First-principles data

Si, Sn_Si-Co_i complex, charge +1, spin 1, about C2v symmetry, nucleus: Co with 9 Si at 2.40 to 2.77 Å and 1 Sn at 2.85 Å, part of the defect and with the most spin
functional: r2SCAN on HSE06 geometries
remark: transition-metal guests' couplings missed their lab check; the orbital term is left out, and may be large; in a test radical the isotropic part was over 25% off the all-electron value
isotropic HFC a_iso for cobalt-59: -85.9 MHz
axial part (A_∥ − A_iso)/2 of the ⁵⁹Co hyperfine coupling: -2.31 MHz

amorphous SiCN:H with a hydrogen content of 21 at.% (simulation cell Si46N32C26H28), reaction Si-H + HCl → Si-Cl + H2 of one molecule with one Si-H bond, at one 1.49 Å bond picked as typical, with the attacked Si bonded to 1 H, 1 N and 2 C, and the leaving H to 1 Si, before the molecule comes
functional: r2SCAN+rVV10
remark: the glass is a bond-switching model
Bader charge on Si at the site of attack: 2.77 e
QTAIM charge of the leaving H atom: -0.67 e

Se at the coincidence interface of Cu(111) with Ru(0001), one solute atom per 0.72 nm², matched at 13:12 surface cells, rotated by 16.1°, Ru strained by -2.7% and -2.7%
functional: r2SCAN
remark: not checked against measurements; an idealized interface, with no sites tried inside the Ru
E_seg at the most favorable segregation site, relative to a substitutional site in bulk Cu (negative if bound): -0.43 eV

surface reaction CHCCHCO_ads → CHCCH_ads + CO_ads at the Al/Ru-terminated (110) surface of RuAl
functional: rev-vdW-DF2
d_TS(C–C) of the breaking bond: 1.81 Å
imaginary frequency of the transition state (magnitude, rigid slab): 281 cm⁻¹
transition-state net Bader charge of the adsorbate: -1.31 e
ZPE correction to E_a,fwd: -0.06 eV